Calculated properties

- hexagonal Hf3Cu4Si2 (space group No. 189), (10-10) face, 10.8 Å thick layer: r²SCAN density of states within about 0.2 eV of the Fermi level 0.536 states/eV per atom
- trigonal Ta2Nb (space group No. 164), (10-10) face, 12.0 Å thick layer: PBEsol density of states within about 0.2 eV of the Fermi level 1.459 states/eV per atom
- orthorhombic Hf3Ti2C2N3 (space group No. 44), (010) face, 4.5 Å thick layer: r2SCAN+SOC (remark: doubtful) density of states within about 0.2 eV of the Fermi level 0.324 states/eV per atom
- tetragonal Y2PtAg (space group No. 123): HSE06 (remark: doubtful) density of states within about 0.2 eV of the Fermi level 0.614 states/eV per atom
- L12 Fe3Ni, (111) face, 8.0 Å thick layer: WC density of states within about 0.2 eV of the Fermi level 1.342 states/eV per atom, spin polarisation near the Fermi level -10.00 %, largest spin moment on one atom 2.574 μB
- orthorhombic YIrGe (space group No. 62), (010) face, 8.5 Å thick layer: r2SCAN+SOC density of states within about 0.2 eV of the Fermi level 0.497 states/eV per atom
- kotulskite (palladium monotelluride), (10-10) face, 7.2 Å thick layer: SCAN+rVV10 (remark: doubtful) density of states within about 0.2 eV of the Fermi level 0.491 states/eV per atom
- Au8AgZn6, (0001)-oriented slab, thickness: approx. 11 Å, indexing: ordered cell, substitution: Pd for outermost Au: HISS (remark: doubtful) density of states within about 0.2 eV of the Fermi level 0.298 states/eV per atom